Computed values

According to HISS, Zn on Al's site near the interface of amorphous Al2O3 on amorphous InGaZnO4 (0.9 Å into the amorphous Al2O3 from interface 1, at a site bonded to 4 O) (remark: one site in one model; a metastable level in HSE06; includes a wider rearrangement of the stack; not converged with the cell's size; the same calculation in HSE06 missed its lab check) has an ε(0/-1) − E_VBM, a-InGaZnO4 of 1.21 eV.
At the TASK level, C on O's site with added F near the interface of amorphous SiO2 on amorphous InGaZnO4 (1.7 Å into the amorphous InGaZnO4 from interface 1) (remark: one site in one model; a metastable level in HSE06; the glass itself may hold the carrier; the passivant doesn't stay bonded at the defect; includes a wider rearrangement of the stack; an unsure charge correction; the same calculation in HSE06 missed its lab check) shows an ε(+4/+3) − E_VBM, a-InGaZnO4 of 0.83 eV.